Simulation summary

With r2SCAN, we obtain for the point defect Zn$_\text{Nb}$ in ilmenite-type NbLiO$_3$ (R$\bar{3}$) (Zn doping level: 25%) a total spin magnetic moment of the cell of 3 μ_B and a maximum local spin moment of 0.883 μ_B.
Calculations on ScOF (P41212) with DD-r²SCANH yield a calculated largest energy gap near the Fermi level of 7.793 eV and a calculated electronic gap between occupied and empty levels of 7.793 eV.
Calculations on the point defect In$_\text{Zn}$ in chalcopyrite ZnSiAs$_2$ (1/8 substitution) with r2SCAN yield a lattice constant a of 5.648 Å, a unit-cell edge length c of 10.96 Å, a mean distance between the dopant and its 4 nearest neighbours of 2.619 Å and a relative variation of the volume per atom of 1.814 %.
With HSE06, we obtain for the point defect Cl$_\text{F}$ (site 3 of 3) in VCaF$_5$ (C2/c) (1/20 substitution) a calculated largest energy gap near the Fermi level of 3.240 eV, a calculated electronic gap between occupied and empty levels of 3.240 eV, a total spin magnetic moment of the cell of 8 μ_B and a maximum local spin moment of 1.639 μ_B.
With HSE06, we obtain for the (110) face of InAu$_2$Dy (Fm$\bar{3}$m) (thickness t = 4.9 Å) a WF of 3.6 eV.
Calculations on the point defect Pb$_\text{Ga}$ in Al$_5$Ga (P$\bar{3}$m1) (1/4 substitution) with r2SCAN yield a substitution energy E$_{sub}$ of 1.5 eV.
Calculations on the neutral point defect Ta$_\text{W}$ (14-fold site) in W$_6$Ta$_5$Hf (C2/m) (24 atoms per supercell) with HSEsol yield an electronic density of states near the Fermi level (within about 0.4 eV) of 0.748 states/eV per atom.
With HSE06, we obtain for the (11$\bar{2}$0) face of AgBaP (P6$_3$/mmc) (thickness t = 6.6 Å) a γ$_{surf}$ of 0.8 J m⁻².
With vdW-DF3-opt2, we obtain for the (010) surface of ScZr2Au6 (C2/m) (23.0 Å film) a calculated band-gap energy of 0.0 eV.
With SOGGA, we obtain for the point defect Sn$_\text{Bi}$ (site 1 of 2) in Sc$_4$AsSbBi$_2$ (P2/m) (1/8 substitution) an electronic density of states near the Fermi level (within about 0.4 eV) of 0.307 states/eV per atom.
With r²SCAN+rVV10, we obtain for the (100) face of NbTiGe$_2$Si$_2$ (C2) (thickness t = 8.5 Å) an electronic density of states near the Fermi level (within about 0.2 eV) of 0.497 states/eV per atom.
Calculations on the (010) face of NiPd$_2$ (Immm) (thickness t = 9.2 Å) with SOGGA yield an electronic density of states near the Fermi level (within about 0.2 eV) of 1.712 states/eV per atom, a spin polarization around the Fermi energy of -67.17 % and a maximum local spin moment of 0.934 μ_B.
With r2SCAN, we obtain for the neutral point defect V$_\text{Zr}$ (site 5 of 5) in Al$_3$Zr$_{12}$Hf (P4/mmm) (32-atom supercell, elemental reference states) an E$_f$ of 2.3 eV.
With LDA, we obtain for the neutral point defect S$_\text{i}$ in Mg$_2$OS (Pmmn) (32-atom supercell, elemental reference states) (remark: doubtful: it includes the strain energy of another functional's geometry) an E$_f$ of 1.9 eV.
With PET-OMat-S (machine-learned potential), we obtain for the point defect Sb$_\text{S}$ (next to 2 Pb and 4 Sn) in PbSnS$_2$ (Pmmm) (1/12 substitution) a substitution energy E$_{sub}$ of 1.5 eV.
With r²SCAN+D4, we obtain for the point defect Sb$_\text{Se}$ in NaSe (P6$_3$/mmc) (1/16 substitution) a total spin magnetic moment of the cell of 1 μ_B and a maximum local spin moment of 0.281 μ_B.
With PBEsol, we obtain for the neutral point defect Cr$_\text{Al}$ (14-fold site) in Al$_8$Cr$_4$Lu (I4/mmm) (26-atom supercell, elemental reference states) an E$_f$ of 1.1 eV.
With LDA, we obtain for Hg$_2$Cd$_3$ZnS$_6$ (P1) an electron band mass of 0.06 m_0.
With r2SCAN, we obtain for the neutral point defect V$_\text{Sc}$ (site 2 of 5) in AlSc$_5$YN$_7$ (Cm) (28-atom supercell, elemental reference states) an E$_f$ of 10.3 eV.
With AK13, we obtain for P substituting for S (site 1 of 3) in WMo3S3Se5 (Pm) (1 in 6) a calculated largest energy gap near the Fermi level of 0.801 eV and a calculated electronic gap between occupied and empty levels of 0.000 eV.
With r²SCAN+rVV10, we obtain for NbTaSr$_2$O$_6$ (Fm$\bar{3}$m) a reflectance at 589 nm of 39.20 %, a refractive index at 589 nm of 0.391, an absorption index k at 589 nm of 0.799, a refractive index at 193 nm of 2.512 and an absorption index k at 193 nm of 0.826.
With PBEsol, we obtain for Bi substituting for Te in Cu2CdGeSe3Te (Cm) (1 in 4) a calculated electronic gap between occupied and empty levels of 0.000 eV.
With HSEsol, we obtain for the point defect Ag$_\text{Y}$ in YB$_4$ (P4/mbm) (1/8 substitution) an electronic density of states near the Fermi level (within about 0.4 eV) of 0.110 states/eV per atom.
Calculations on CuLi$_5$O$_4$ (C2/m) with HSEsol yield a calculated E$_g$^dir of 3.122 eV.
With r²SCAN+rVV10, we obtain for the (010) surface of SrCuMnTe3 (P21/m) (8.3 Å film) (remark: doubtful: it includes the strain energy of another functional's geometry) a γ$_{surf}$ of 0.5 J m⁻².
With SevenNet-0 (machine-learned potential), we obtain for the point defect Si$_\text{Al}$ in AlTa$_2$C MAX phase (1/8 substitution) a substitution energy E$_{sub}$ of -0.2 eV.
With PBEsol, we obtain for the point defect Si$_\text{Bi}$ in Sc$_4$BBi$_2$ (I4/mmm) (1/10 substitution) a substitution energy E$_{sub}$ of 0.4 eV.
Calculations on CuLaBaTe$_3$ (Pnma) with HSE06 yield a calculated largest energy gap near the Fermi level of 1.442 eV and a calculated electronic gap between occupied and empty levels of 1.442 eV.
With r2SCAN, we obtain for Sn$_2$Pb$_8$Se$_6$Te$_3$S (Pm) (remark: doubtful: the gap is so narrow that the bands may be inverted) an electron band mass of 0.13 m_0.
Calculations on the (11$\bar{2}$0) face of CuNiMo (P$\bar{6}$m2) (thickness t = 8.2 Å) with HSE06 yield a WF of 4.7 eV.
With r²SCAN-L, we obtain for NpSbTe (P4/nmm) an electronic density of states near the Fermi level (within about 0.4 eV) of 0.696 states/eV per atom, a spin polarization around the Fermi energy of 68.83 % and a maximum local spin moment of 3.768 μ_B.
With HSE06, we obtain for the (10-11) surface of V2Pd2C (R-3m) (9.8 Å film) a WF of 4.2 eV.